Simulation summary

an estimate of the branch point (r2SCAN+rVV10) gives Tl3Ga5O12 (space group Cm) a branch-point energy relative to the valence band maximum of 2.55 eV.